DFT results

Within optB86b-vdW, a (010)-oriented slab of TiNi₅ (t ≈ 10 Å, outermost Ni atoms replaced with Au) is found to have a WF of 5.48 eV.